At the PET-OMAD-S (machine-learned potential) level, TaNbC in P3m1, No. 156 shows a polycrystalline shear modulus in the Voigt-Reuss-Hill approximation of 89.11 GPa, an E_Hill of 234.2 GPa, a single-crystal elastic constant C11 of 384.8 GPa, a single-crystal elastic constant C12 of 109.5 GPa, a single-crystal elastic constant C13 of 132.0 GPa and a single-crystal elastic constant C33 of 372.8 GPa.